bismuth (Bi) (I4/mmm, tetragonal) by optB88-vdW (remark: doubtful) -> density of states within about 0.2 eV of the Fermi level 0.694 states/eV per atom, mean Fermi velocity 12.79 10⁵ m/s
Au3 La4 Ru1 (Pmm2, orthorhombic) by DFT-r2SCAN -> density of states within about 0.2 eV of the Fermi level 0.708 states/eV per atom
L12 PtNi3 (Pm-3m), +2.4% shear strain between [110] and [001] by WC -> density of states within about 0.2 eV of the Fermi level 1.657 states/eV per atom, mean Fermi velocity 2.490 10⁵ m/s, spin polarisation near the Fermi level -59.61 %, largest spin moment on one atom 0.669 μB, energy relative to the unstrained cell 2.977 meV/atom, shear stress 3.353 GPa
Ge1 Pb5 Y4 (C2/m, monoclinic) by DFT-PBEsol -> density of states within about 0.2 eV of the Fermi level 0.505 states/eV per atom
Au5 Rh3 (I-4m2, tetragonal) by WC -> density of states within about 0.2 eV of the Fermi level 1.223 states/eV per atom
Au2 Ga1 Mg1 (Fm-3m, cubic) by DFT-r2SCAN -> density of states within about 0.2 eV of the Fermi level 0.268 states/eV per atom, mean Fermi velocity 11.85 10⁵ m/s, elastic constant C11 100.3 GPa, elastic constant C12 100.4 GPa, elastic constant C44 32.03 GPa
Co3 Si5 W1 (I-4m2, tetragonal), (001) plane strained biaxially by +0.8% by MS-B86bl -> density of states within about 0.2 eV of the Fermi level 0.277 states/eV per atom
Ir1 Ni1 Si1 (P4/nmm, tetragonal), P = 3 GPa by DFT-r2SCAN -> density of states within about 0.2 eV of the Fermi level 0.755 states/eV per atom
Co2 Fe1 Mn1 Ni1 (Fmm2, orthorhombic), (001) plane strained biaxially by -1.2% by DFT-r2SCAN -> density of states within about 0.2 eV of the Fermi level 0.996 states/eV per atom, spin polarisation near the Fermi level -14.35 %, largest spin moment on one atom 2.550 μB
F6 Os1 Pb1 (R-3m, rhombohedral) by DFT (LDA) (remark: doubtful: the average over energy may be far from the value at the Fermi level itself, and can even change the other way) -> density of states within about 0.2 eV of the Fermi level 0.853 states/eV per atom
La2 P2 S1 Sc4 (Cm, monoclinic) by DFT (LDA) -> density of states within about 0.2 eV of the Fermi level 0.972 states/eV per atom
La3LuCo4Sn2 (Amm2), at 4.5 GPa by DFT-r2SCAN (remark: doubtful: it relaxed to a cell whose proportions differ from the given one's by over 8%) -> density of states within about 0.2 eV of the Fermi level 0.694 states/eV per atom, spin polarisation near the Fermi level -34.54 %, largest spin moment on one atom 1.315 μB